DFT results

| crystal | symmetry | case | functional | energy of substitution [eV] |
|---|---|---|---|---|
| trigonal ordered Sn0.25Si0.25Ge0.5 | P3m1 | Bi_Sn center (next to 4 Ge), 1 of 8 replaced | GGA-PBE | 0.68 |